Computed values

## surface-hydroxylated m-ZrO2(-111) (4.5 OH_br/nm²), O atom (bonded to C; one of 5 alike) of intact adsorbed Mo(CO)6, adsorbate coverage of 0.75 per nm²
HSE06 ΔSCF on r2SCAN+rVV10 geometries results
remark: its lab check passed, but had no case like this
O 1s binding energy (referenced to the vacuum level of the adsorbate-free surface, calibrated to one measured line): 539.27 eV
XPS chemical shift of O 1s from the substrate component: 4.63 eV

## hydroxylated monoclinic HfO2(-111) surface (2.3 terminal OH/nm², 2.3 bridging OH/nm²), O atom (in C4H10O3P; bonded to H and P; donating an H bond to O) of reacted BuPO3H2 (split into C4H10O3P (on Hf) and H (on O)), adsorbate coverage of 0.76 per nm²
HSE06 ΔSCF on r2SCAN+rVV10 geometries results
remark: its lab check passed, but had no case like this; other products may be lower
O 1s binding energy (referenced to the vacuum level of the adsorbate-free surface, calibrated to one measured line): 537.81 eV
XPS chemical shift of O 1s from the substrate component: 2.62 eV

## amorphous InGaZnO4 with 6.9 OH groups/nm², surface O atom (bonded to Ga, and to Mo of the adsorbate; level with the adsorbate-free surface's top heavy atom) beside the adsorbed product of the step O-H* + MoO2Cl2 → O-MoO2Cl* + HCl, adsorbate coverage of 0.86 per nm²
r2SCAN ΔSCF on r2SCAN+rVV10 geometries results
remark: its lab check passed, but had no case like this; one small patch, and a learned potential made the glass; the surface is metastable, as it has a lower form; the product may have lower forms
O 1s binding energy (referenced to the vacuum level of the adsorbate-free surface, calibrated to one measured line): 536.26 eV
XPS chemical shift of O 1s from the substrate component: 1.72 eV
O 1s core-level shift excluding final-state screening, relative to the same line of the substrate: 1.37 eV
final-state component of the O 1s CLS (referenced to the substrate line): 0.35 eV

## α-cristobalite SiO2(101) surface with 4.9 single silanol groups per nm², surface O atom (bonded to Si, and to W of the adsorbate; 0.4 Å below the adsorbate-free surface's top heavy atom) beside the adsorbed product of the step O-W(NtBu)2(NMe2)* + H2O → O-W(NtBu)2(OH)* + HNMe2 (earlier: W(NtBu)2(NMe2)2 binds at O-H and loses NMe2 as HNMe2), adsorbate coverage of 0.61 per nm²
HSE06 ΔSCF on r2SCAN+rVV10 geometries results
remark: its lab check passed, but had no case like this; the product may have lower forms
O 1s binding energy (referenced to the vacuum level of the adsorbate-free surface, calibrated to one measured line): 537.11 eV
XPS chemical shift of O 1s from the substrate component: -0.84 eV

## 4H-SiC(0001):OH (all top Si atoms singly terminated), surface O atom (bonded to H and Si, and to Hf of the adsorbate; level with the adsorbate-free surface's top heavy atom; one of 2 alike) beside the adsorbed product of the step O-H* + HfCl4 → O-HfCl3* + HCl, adsorbate coverage of 1.02 per nm²
r2SCAN ΔSCF on r2SCAN+rVV10 geometries results
remark: its lab check passed, but had no case like this; an idealized termination; the product may have lower forms
O 1s binding energy (referenced to the vacuum level of the adsorbate-free surface, calibrated to one measured line): 537.60 eV

## Mo(110)-(2×1) with 0.5 ML of O in threefold hollow sites, O atom (bonded to C, and to 2 Mo of the surface; O-C 1.19 Å, O-surface Mo 2.36 to 2.58 Å) of intact adsorbed W(CO)6, adsorbate coverage of 0.89 per nm²
RPBE ΔSCF on r2SCAN+rVV10 geometries results
remark: its lab check passed, but had no case like this; at best metastable, as a reacted form is lower
O 1s binding energy (referenced to the Fermi level, calibrated to one measured line): 532.56 eV

## pristine tungsten (110) substrate, O atom (bonded to H and C, and to W of the surface) of intact adsorbed EtOH, adsorbate coverage of 0.88 per nm²
r2SCAN ΔSCF on r2SCAN+rVV10 geometries results
remark: its lab check passed, but had no case like this
O 1s binding energy (referenced to the Fermi level, calibrated to one measured line): 533.55 eV

## gaseous 2,2,6,6-tetramethyl-3,5-heptanedione (enol) (Hthd), O atom (bonded to C; accepting an H bond from O), free molecule
PBEsol ΔSCF on r2SCAN+rVV10 geometries results
O 1s core-electron binding energy (CEBE) relative to vacuum after calibration to a single measured line: 537.08 eV
EB(O 1s) − EB(O 1s of O bonded to 2 H in gas-phase H2O): -2.82 eV

## pristine MgO (100) facet, surface O atom (bonded to 5 Mg, and to Si of the adsorbate; 0.2 Å above the adsorbate-free surface's top heavy atom) beside intact adsorbed SiH3(NiPr2), adsorbate coverage of 0.71 per nm²
PBEsol ΔSCF on r2SCAN+rVV10 geometries results
remark: its lab check passed, but had no case like this
O 1s binding energy (referenced to the vacuum level of the adsorbate-free surface, calibrated to one measured line): 535.32 eV
XPS chemical shift of O 1s from the substrate component: 1.28 eV

## hydroxylated alpha-phase Al2O3 (0001) with 15.3 × 10¹⁴ bridging OH groups per cm², surface O atom (bonded to H and 2 Al, and to Hf of the adsorbate; donating 2 H bonds to O; 0.2 Å above the adsorbate-free surface's top heavy atom) beside intact adsorbed Hf(OEt)4, adsorbate coverage of 0.73 per nm²
PBEsol ΔSCF on r2SCAN+rVV10 geometries results
remark: its lab check passed, but had no case like this
O 1s binding energy (referenced to the vacuum level of the adsorbate-free surface, calibrated to one measured line): 536.03 eV
XPS chemical shift of O 1s from the substrate component: 1.69 eV

## pristine copper (111) substrate, O atom (bonded to S) of intact adsorbed MeSO3H, adsorbate coverage of 1.14 per nm²
PBEsol ΔSCF on r2SCAN+rVV10 geometries results
remark: its lab check passed, but had no case like this
O 1s binding energy (referenced to the Fermi level, calibrated to one measured line): 532.20 eV

## bare NiAl(110), O atom (bonded to Mo, and to Al of the surface) of intact adsorbed MoOCl4, coverage 1.08 per nm²
RPBE ΔSCF on r2SCAN+rVV10 geometries results
remark: its lab check passed, but had no case like this; may be in another magnetic state; at best metastable, as a reacted form is lower
O 1s binding energy (referenced to the Fermi level, calibrated to one measured line): 529.78 eV

## Ru(0001) surface with a monolayer of hydrogen adsorbed at fcc hollow sites, O atom (in HO2; bonded to H and O, and to Ru of the surface) of reacted O2 (turned into HO2 (with H from the slab, on Ru)), adsorbate coverage of 0.99 per nm²
RPBE ΔSCF on r2SCAN+rVV10 geometries results
remark: other products may be lower
O 1s binding energy (referenced to the Fermi level, calibrated to one measured line): 532.17 eV

## gaseous tetrakis(tert-butoxo)hafnium (Hf(OtBu)4), O atom (bonded to C and Hf; one of 4 alike), free molecule
PBEsol ΔSCF on r2SCAN+rVV10 geometries results
remark: its lab check passed, but lacked some of these elements
O 1s core-electron binding energy (CEBE) relative to vacuum after calibration to a single measured line: 536.35 eV
EB(O 1s) − EB(O 1s of O bonded to 2 H in gas-phase H2O): -3.55 eV

## pristine RuAl (110) facet, O atom (bonded to S) of intact adsorbed SO2, adsorbate coverage of 1.00 per nm²
RPBE ΔSCF on r2SCAN+rVV10 geometries results
remark: its lab check passed, but had no case like this
O 1s binding energy (referenced to the Fermi level, calibrated to one measured line): 529.94 eV

## β-Si3N4 (0001) facet functionalized with NH2 at 6.0/nm² and NH at 6.0/nm², O atom (in O2; bonded to O, and to Si of the surface; accepting an H bond from N) of reacted O3 (split into O2 (on Si) and H2NO (with NH2 from the slab, with no bond to the surface)), adsorbate coverage of 0.67 per nm²
HSE06 ΔSCF on r2SCAN+rVV10 geometries results
remark: its lab check passed, but had no case like this; other products may be lower; less sure, as electrons probably drifted into a level that the hole pulls down
O 1s binding energy (referenced to the vacuum level of the adsorbate-free surface, calibrated to one measured line): 536.62 eV

## chlorinated rutile TiO2(110), with 2.6 terminal Cl and 2.6 bridging Cl per nm², surface O atom (bonded to 2 Ti; 1.2 Å below the surface's top heavy atom; one of 3 alike)
HSE06 ΔSCF on r2SCAN+rVV10 geometries results
remark: its lab check passed, but had no case like this
O 1s core-electron binding energy (CEBE) relative to vacuum after calibration to a single measured line: 536.36 eV
XPS chemical shift of O 1s from the substrate component: -0.32 eV

## H/Si(111) (1 ML, one H on each top Si), O atom (in C2H5O2; bonded to H and C) of reacted acetic acid (turned into C2H5O2 (with H from the slab, on Si)), adsorbate coverage of 0.87 per nm²
HSE06 ΔSCF on r2SCAN+rVV10 geometries results
remark: other products may be lower
O 1s binding energy (referenced to the vacuum level of the adsorbate-free surface, calibrated to one measured line): 537.70 eV

## TiN(001)/amorphous Al2O3/TiN(001), mean line of the regular O atoms 3 to 5.5 Å from the metal in the amorphous Al2O3 in a stack
LAK ΔSCF on r2SCAN geometries results
remark: one small model of the interface; the stack has a lower, rebuilt form; the oxide's binding energies are probably too high
O 1s binding energy relative to the Fermi level, calibrated to one measured line: 532.85 eV

## pristine iridium (111) substrate, O atom (bonded to C, and to Ir of the surface; accepting an H bond from O) of intact adsorbed hexafluoroacetylacetone (enol), adsorbate coverage of 0.98 per nm²
r2SCAN ΔSCF on r2SCAN+rVV10 geometries results
remark: its lab check passed, but had no case like this
O 1s binding energy (referenced to the Fermi level, calibrated to one measured line): 530.38 eV

## bare tetragonal SrTiO3(001), TiO2-ended, surface O atom (bonded to 2 Ti and 4 Sr; 1.9 Å below the surface's top heavy atom; one of 8 alike)
HSE06 ΔSCF on r2SCAN+rVV10 geometries results
remark: its lab check passed, but had no case like this; the real surface's full reconstruction is left out
O 1s core-electron binding energy (CEBE) relative to vacuum after calibration to a single measured line: 534.72 eV
XPS chemical shift of O 1s from the substrate component: 0.62 eV

## gaseous trimethoxy(propyl)silane (Si(nPr)(OMe)3), O atom (bonded to C and Si; one of 3 alike), free molecule
r2SCAN ΔSCF on r2SCAN+rVV10 geometries results
O 1s core-electron binding energy (CEBE) relative to vacuum after calibration to a single measured line: 537.77 eV
EB(O 1s) − EB(O 1s of O bonded to 2 H in gas-phase H2O): -2.13 eV
O 1s CLS in the initial-state approximation, relative to O bonded to 2 H in an isolated H2O molecule: -0.41 eV
final-state contribution to the O 1s core-level shift relative to O bonded to 2 H in gas-phase H2O: -1.72 eV

## bare (010)-oriented β-Ga2O3 surface, surface O atom (bonded to 4 Ga; 1.7 Å below the surface's top heavy atom; one of 4 alike)
r2SCAN ΔSCF on r2SCAN+rVV10 geometries results
remark: its lab check passed, but had no case like this; the surface is metastable, as it has a lower form
O 1s core-electron binding energy (CEBE) relative to vacuum after calibration to a single measured line: 536.50 eV
XPS chemical shift of O 1s from the substrate component: 0.16 eV
O 1s core-level shift excluding final-state screening, relative to the same line of the substrate: 0.27 eV
final-state component of the O 1s CLS (referenced to the substrate line): -0.11 eV